We ran r2SCAN+rVV10 on Ag2HgP2 (Cmcm) and found that its net magnetic moment μ is 0.00 μB/atom.
When orthorhombic NH4H2PO2 (Cmme) is calculated with r2SCAN+D4, the net magnetic moment μ is 0.00 μB/atom.